First-principles data

Q: What does DFT-HSE06 give for the barium-copper pair (Ba_Hf–Cu_i) in monoclinic HfO2 (P21/c) (most stable geometry for each charge state) (remark: the supercell may bias an open shell's anisotropy; it may have changed its form; not checked against measurements)?
A: The defect level E(0/-1) − E_v, (001) biaxial strain of -2% is 2.958 eV.

Q: What does DFT-HSE06 give for the sulfur-nitrogen pair (S_C–N_i) in 4H-SiC (P63mc) (most stable geometry for each charge state) (remark: it may have changed its form; not checked against measurements)?
A: The defect level E(+1/-1) − E_v, (001) biaxial strain of -2% is 2.649 eV.